Q: What does r²SCAN+rVV10 give for InSb2Te in C2/m?
A: The bare conduction-electron plasma energy Ep is 5.37 eV, the minimum unscreened plasma energy over polarizations is 3.74 eV, the lowest plasmon excitation energy is 5.34 eV, the plasmonic figure of merit −ε′/ε″ at 633 nm is 0.69, the opaque-surface solar absorptance α_sol is 29 % and the visible light transmittance of a 10 nm film is 15 %.

Task: estimate the r²SCAN+U result for NiCuNa2F6 in P2_1/c.
Answer: calculated direct gap Eg^dir 1.32 eV

Q: What does r²SCAN+U give for VGaO3 in Pnma?
A: The V quadrupolar coupling magnitude is 5.81 MHz and the maximum vanadium nuclear quadrupole resonance (NQR) frequency is 1.18 MHz.

Task: estimate the r²SCAN result for ZnPdY2 in P4/mmm (remark: metallic, and in good metals electrons carry most of the heat).
Answer: bulk/shear modulus ratio 2.27, longitudinal elastic wave velocity (vl) 4.38 km/s, transverse speed of sound 2.31 km/s, Debye sound velocity vD 2.58 km/s, Debye temp. 274 K and κ_min 0.64 W/m·K

Q: What does r²SCAN give for Ni4Rh3B4 in Immm?
A: The volume is 9.6 Å³/atom.

Task: estimate the r²SCAN+rVV10 result for Zr4InSe8 in R-3m.
Answer: 400–700 nm absorption cross section per volume of a sphere in water in the small-particle limit 16 μm²/μm³ and 700–1350 nm absorption cross section per volume of a sphere in water in the small-particle limit 3.6 μm²/μm³

Task: estimate the HSE result for Mn2SiP4O14 in C2/c.
Answer: calculated band-gap energy 5.46 eV

Q: What does r²SCAN give for Ga2Ir2La in P4/nmm?
A: The La 5d PDOS per atom integrated over occupied states is 2.0, the EF-referenced center of mass of the occupied La 5d partial DOS is -3.02 eV, the La 4f PDOS per atom integrated over occupied states is 0.2, the EF-referenced center of mass of the occupied La 4f partial DOS is -2.03 eV, the Ir 5d PDOS per atom integrated over occupied states is 8.1 and the EF-referenced center of mass of the occupied Ir 5d partial DOS is -2.61 eV.

Task: estimate the r²SCAN+U shifted to the HSE06 gap result for VZnF5 in C2/c.
Answer: n (E ∥ c, λ = 589 nm) 1.49, refractive index nb at 589 nm 1.56 and n(589 nm) for E ⊥ bc 1.57

Task: estimate the r²SCAN result for RuWTa14 in Cmmm.
Answer: formation energy from the elements -0.09 eV/atom

Task: estimate the r²SCAN+rVV10 result for TlGdP2S6 in P21.
Answer: Tl-site Vzz 4.44 ×10²¹ V/m², (Vxx − Vyy)/Vzz at the Tl site 0.87, Gd-site Vzz -7.20 ×10²¹ V/m², (Vxx − Vyy)/Vzz at the Gd site 0.91, Gd quadrupolar coupling magnitude 221 MHz and maximum gadolinium nuclear quadrupole resonance (NQR) frequency 125 MHz

Q: What does r²SCAN shifted to the HSE06 gap give for BaRu2O6 in Pbam?
A: The long-wavelength index of refraction is 3.07, the high-frequency dielectric constant is 9.42, the index of refraction at 589 nm is 3.97, the long-wavelength Δn is 0.652, the 589 nm birefringence is 1.291 and the photon energy hν at the 1 per micron onset of direct absorption is 1.96 eV.